First-principles data

crystal	system	method	remark	result
low-density non-crystalline InGaZnO4 (mass density 4.75 g/cm³)	O atom (bonded to 2 In, 1 Ga and 1 Zn; 2.59 Å from the defect) at an O vacancy with one H 4.1 Å away (charge +1; as H on metal; the missing O was bonded to 2 Ga and 1 Zn; the metals nearest to the vacant site are Zn at 2.0 Å, Ga at 2.5 Å, Ga at 3.3 Å, In at 3.6 Å and In at 3.7 Å)	r²SCAN	not checked against measurements; a learned potential made the glass; includes a lasting rearrangement of the glass; without the cell's charged background, about 0.2 eV higher per unit of positive charge; with the core hole its sign may differ	initial-state O 1s binding-energy shift (relative to its element's mean in the defect-free film) 0.21 eV; initial-state O 1s binding-energy shift (relative to the same atom without the defect) 0.04 eV
atomically adsorbed hydrogen on F-covered NbSi2(10-12) (Si-terminated, initial F coverage 7.8 per nm²)	periodic surface cell of 1.53 square nanometres	RPBE//rev-vdW-DF2	the same calculation in rev-vdW-DF2 missed its lab check on clean surfaces; the surface itself rearranges; the layer has a lower arrangement that the search missed	formation energy (against H2(g)) -0.10 eV; change in adsorption energy from the clean surface (positive if weaker) 0.21 eV
one adsorbed Au atom on an Al(110) substrate	-	r2SCAN+rVV10	this method missed its lab check on metal adatoms	adsorption energy from the free atom (negative if bound) -4.521 eV
GaAs(110) surface with each top-layer Ga capped by one OH and each top-layer As by one H	band of the Ga-O stretch of OH bonded to Ga (5 modes per cell) at the reacting site before the step O-H* + MoO2Cl2 → O-MoO2Cl* + HCl, slab model with a cell area of 1.4 nm²	r2SCAN+rVV10	-	harmonic wavenumber of the band's lowest mode 618 cm-1; harmonic wavenumber of the band's highest mode 630 cm-1
germanium	P–vacancy pair (E center) (P_{Ge}–V_{Ge}), at the measured lattice, charge 0, spin 1/2, about Cs symmetry, nucleus: Ge with 4 Ge at 2.44 to 2.47 Å, 4.18 Å from the atom with the most spin, mean of 2 alike	HSE06	probably depends on the cell's size; sensitive to the k-mesh; rough, as it's sensitive to the k-mesh; the isotropic part lacks core polarization	isotropic ⁷³Ge hyperfine coupling a -6.98 MHz; axial ⁷³Ge hyperfine coupling b (A∥ = a + 2b) -2.47 MHz
Ag4 cluster adsorbed on clean InP(110)	best structure from the search, no reaction with the substrate	GGA-PBEsol	the same calculation in r2SCAN+rVV10 missed its lab check; an atom lies within the surface; includes a change of depth between the clusters	energy to detach one atom as an isolated adatom 0.98 eV; energy to split into adsorbed clusters of 2 and 2 atoms 0.28 eV
reaction Ni(iPr-amd)2* + H* → Ni(iPr-amd)* + HiPr-amd* on Ni/Si-terminated NiSi(111) precovered with 2.6 H per nm²	1.54 nm² cell, HiPr-amd: N,N'-diisopropylacetamidine, iPr-amd: N,N'-diisopropylacetamidinate	harmonic transition-state theory on r2SCAN+rVV10//rev-vdW-DF2	the same calculation in rev-vdW-DF2 missed its lab check on clean surfaces' barriers; the layer rearranges into a higher form than its reference, and a lower one may exist; a lower path may have been missed; may be too fast, as any rise to the separated fragments isn't counted	log10 of the forward rate constant in s⁻¹ (200 °C, per site at unit coverages) 5.3; log10 of the forward rate constant in s⁻¹ (300 °C, per site at unit coverages) 6.6; log10 of the forward rate constant in s⁻¹ (400 °C, per site at unit coverages) 7.5
protonolysis reaction Nb(OH)F4(g) + H2O(g) → Nb(OH)2F3(g) + HF(g)	-	r2SCAN-D4//ωB97X-D3(BJ)	the same calculation in ωB97M-V missed its lab check on activation energies; the saddle lies below the separated products	activation enthalpy at 298 K (from separated reactants, singlet path) -4.6 kJ/mol
magnesium oxide	B atom occupying a Mg lattice site (B_{Mg}), spin-polarized, total moment 1 μB at charge state 0 and 0 μB at charge state -1	HSE06	-	transition level above valence band (0/-1) 6.21 eV; transition level below conduction band (0/-1) 0.33 eV
(0001)-oriented α-Al2O3 with a hydroxylated surface (15.3 bridging OH sites/nm²)	band of the antisymmetric Si-C stretch of CH3 bonded to Si (mixed with the Al-O stretch of OH bonded to two Al; rock of CH3 bonded to Si; 2 modes per cell) at the reacting site before the step O-SiMe3* + AlMe3 → O-AlMe2* + SiMe4 (earlier: SiMe3(NMe2) binds at O-H and loses NMe2 as HNMe2), slab model with a cell area of 1.4 nm²	rev-vdW-DF2	not checked against measurements	infrared intensity (per cell, field normal to the surface) 7.1 km/mol
hydroxylated β-Ga2O3(010), with 5.8 terminal OH and 5.8 bridging OH per nm²	reaction O-GaEt2* + O3 → O-GaEt(CH2CH2-OOOH)* (oxidant's insertion; following O-H* + GaEt3 → O-GaEt2* + C2H6; the grafted Ga is bonded to one O and one OH of the surface), 1.37 nm² cell	r2SCAN+rVV10	not checked against measurements	reaction energy (from the separated reactants to the product) -2.21 eV; reaction energy (from the separated reactants to the product, at the best site found) -2.82 eV
gaseous Ti(MeCp)F3	name: trifluoro(methylcyclopentadienyl)titanium	binary-encounter-Bethe (BEB) theory on G0W0 levels//ωB97X-D3(BJ)	not checked against measurements	electron-impact ionization rate coefficient (Maxwellian electrons, kT = 2 eV) 3.1e-16 m³/s; electron-impact ionization rate coefficient (Maxwellian electrons, kT = 3 eV) 2.8e-15 m³/s; electron-impact ionization rate coefficient (Maxwellian electrons, kT = 5 eV) 2e-14 m³/s; electron-impact ionization rate coefficient (Maxwellian electrons, kT = 10 eV) 1.2e-13 m³/s